{"compound": "gaseous Ti(GeH3)(NMe2)3", "system": "name: tris(dimethylamido)(germyl)titanium", "method": "ωB97M-V//ωB97X-D3(BJ)", "root-mean-square orbital radius r_rms of the electron removed by vertical ionization [Å]": 1.7}